Formula, Symmetry, System, Theory, Resistivity ρ at 300 K [uOhm cm], experiment
CaGe, Cmcm, -, PBEsol, 33.5, -
Mo, Im-3m, +4.5% shear strain between [001] and [110], PBEsol, 5.3, unstrained Mo (Im-3m): resistivity = 5.2 μΩ cm (293 K)
AgAl4, #87, in the CuAl4 lattice, PBEsol, 4.8, -
Zr4CN3, P4/mmm, on the lattice of Ti4CN3, PBEsol, 6.5, -
VNbCB, #160, in the VNbCN lattice, PBEsol, 26.6, -
CaZn5, #191, -, PBEsol, 11.9, -
AgNiSn2, #164, -, PBEsol, 8.9, -
W2RhAl5, P4/mmm, -, PBEsol, 60.7, -
TiMo2, P-3m1, -, r2SCAN, 16.4, -
ZrMo2, Fd-3m, on the lattice of ZrZn2, r2SCAN, 10.4, -
TiZrN2, P-6m2, -, PBEsol, 15.7, -
gamma titanium aluminide, -, +2% [110] uniaxial strain, PBEsol, 20.2, unstrained TiAl (phase not stated): resistivity = 48.5 μΩ cm (fused sample)